DFT results

## Sn2Y (#63)
PBEsol with spin–orbit coupling results
ρ(300 K): 21.0 micro-ohm cm

## TaAgO3 (#161)
DFT (r2SCAN) results
electron Fröhlich parameter α_e: 1.80
electron polaron stabilization energy: 141 meV
electron polaron mass: 0.80 m₀
mean polar LO phonon energy: 76 meV